{"formula": "In", "case": "film with its surfaces parallel to the (111) planes, with a thickness of about 9 Å", "xc": "revPBE", "workfunction [eV]": 3.78}
{"formula": "ordered Sc0.5In0.5N", "sg": "P4/mmm", "case": "(110) surface, 6.8 Å thin film", "xc": "DFT (PBEsol)", "workfunction [eV]": 3.87}
{"formula": "SnHfS2Se2", "sg": "Cm", "case": "2D slab, layer number N = 1", "xc": "DFT-LDA", "workfunction [eV]": 6.03}
{"formula": "AlRe2B2", "sg": "Cmmm", "case": "(110) surface, 11.7 Å thin film", "xc": "DFT-LDA", "workfunction [eV]": 5.13}
{"formula": "TiSnSe4", "sg": "P2/m", "case": "sheet, 1 layer", "xc": "PBE+D3(BJ)", "workfunction [eV]": 5.71}
{"formula": "B2 PdCu", "sg": "Pm-3m", "case": "(110) surface, 10.7 Å film", "xc": "DFT-LDA", "workfunction [eV]": 5.35}
{"formula": "TiSi", "sg": "Cmmm", "case": "(100) surface, 9.1 Å thin film", "xc": "WC", "workfunction [eV]": 3.67}
{"formula": "WV", "sg": "Cmmm", "case": "(010) surface, 11.0 Å thin film", "xc": "DFT-LDA", "workfunction [eV]": 5.03}
{"formula": "Co2Fe2Mn", "sg": "Immm", "case": "(001) surface, 12.3 Å thin film", "xc": "DFT (PBEsol)", "remark": "doubtful", "workfunction [eV]": 4.41}
{"formula": "ordered NiGe0.5Si0.5", "sg": "P2_1/m", "case": "(010) surface, 6.8 Å thin film", "xc": "DFT (PBE)", "workfunction [eV]": 4.61}
{"formula": "WNb", "sg": "Cmmm", "case": "(100) surface, 9.6 Å thin film", "xc": "DFT (PBEsol)", "workfunction [eV]": 3.97}
{"formula": "MoCoGe2", "sg": "P2_1", "case": "(100) surface, 4.8 Å thin film", "xc": "DFT (PBE)", "workfunction [eV]": 4.74}